Computed values

LAK on r2SCAN geometries gives an O atom (bonded to 3 In; to 4 In without the defect; 2.34 Å from the defect) at an O vacancy holding one H (charge -1; as H on metal; the missing O was bonded to 2 In, 1 Ga and 1 Zn; nearest metals Zn at 1.8 Å, Ga at 2.0 Å, In at 2.2 Å, In at 2.6 Å and In at 3.3 Å) in amorphous indium gallium zinc oxide with an atomic ratio of In:Ga:Zn = 3:2:1 (remark: such values missed their lab check; a learned potential made the glass; it may ionize in a larger cell; metals trap two of the electrons, and in HSE06 such forms are almost never as stable as charge +1; includes a lasting rearrangement of the glass) a quadrupole coupling C_Q of ¹⁷O of 4.49 MHz. DFT (r2SCAN) predicts that an O atom (bonded to 2 Ga and 1 Zn; 3.49 Å from the defect) at interstitial H (charge -1; as a hydroxyl; nearest metals Zn at 2.2 Å, Zn at 2.3 Å, Ga at 2.4 Å, Ga at 2.5 Å and Zn at 2.6 Å) in amorphous Ga-Zn-O with Ga:Zn = 1:1 (remark: such values missed their lab check; a learned potential made the glass; metals trap two of the electrons; includes a lasting rearrangement of the glass; the sign means little, as η is near 1) has a quadrupole coupling C_Q of ¹⁷O of 4.88 MHz and a field-gradient asymmetry η of 0.96. LAK on r2SCAN geometries gives an O atom (neighbours Ga at 1.87 Å (which has 4 O), Ga at 1.99 Å (5 O), In at 2.06 Å (4 O); 3.91 Å from the defect) at an O vacancy (charge 0; the missing O was bonded to 3 Ga; nearest metals Ga at 1.4 Å, Ga at 1.9 Å, Ga at 2.3 Å, In at 3.4 Å and Ga at 3.7 Å) in amorphous In-Ga-O with In:Ga = 1:1 (remark: such values missed their lab check; a learned potential made the glass) a quadrupole coupling C_Q of ¹⁷O of 4.97 MHz and a field-gradient asymmetry η of 0.36. LAK on r2SCAN geometries gives an O atom (bonded to 3 In; 2.96 Å from the defect) at an O vacancy holding two H (charge +2; as one H on metal and a hydroxyl; the missing O was bonded to 1 In, 1 Ga and 1 Zn; nearest metals Zn at 1.9 Å, Ga at 2.1 Å, In at 2.9 Å, Ga at 3.3 Å and Ga at 3.3 Å) in amorphous indium gallium zinc oxide with an atomic ratio of In:Ga:Zn = 1:2:1 (remark: such values missed their lab check; a learned potential made the glass) a quadrupole coupling C_Q of ¹⁷O of 4.62 MHz. HSE06 on r2SCAN geometries predicts that an O atom (bonded to 3 In and 1 Ga; 3.13 Å from the defect) at interstitial H (charge -1; as H on metal; nearest metals In at 1.9 Å, In at 2.2 Å, Ga at 2.9 Å, Zn at 2.9 Å and In at 3.1 Å) in amorphous indium gallium zinc oxide with an atomic ratio of In:Ga:Zn = 10:1:1 (remark: such values missed their lab check; a learned potential made the glass; usually not the lowest form at this charge) has a quadrupole coupling C_Q of ¹⁷O of -3.89 MHz. HSE06 on r2SCAN geometries gives an O atom (bonded to 2 In and 2 Zn; 2.57 Å from the defect) at interstitial H (charge +1; as a hydroxyl; nearest metals In at 2.6 Å, In at 2.6 Å, Zn at 2.7 Å, Zn at 2.7 Å and In at 3.0 Å) in amorphous indium gallium zinc oxide with an atomic ratio of In:Ga:Zn = 5:1:6 (remark: such values missed their lab check; a learned potential made the glass) a quadrupole coupling C_Q of ¹⁷O of 4.48 MHz. LAK on r2SCAN geometries predicts that an O atom (bonded to 1 Ga and 2 Zn at 1.86 to 1.95 Å) in amorphous Ga-Zn-O with Ga:Zn = 1:2 (pristine, quenched model 4) (remark: such values missed their lab check; a learned potential made the glass) has a quadrupole coupling C_Q of ¹⁷O of 4.04 MHz. HSE06 on r2SCAN geometries gives an O atom (bonded to 4 In; 3.37 Å from the defect) at an O vacancy (charge +2; the missing O was bonded to 4 In; nearest metals In at 2.1 Å, In at 2.4 Å, In at 2.6 Å, In at 3.1 Å and In at 3.1 Å) in amorphous In-Zn oxide (In:Zn = 5:1) (remark: such values missed their lab check; a learned potential made the glass) a quadrupole coupling C_Q of ¹⁷O of -2.23 MHz.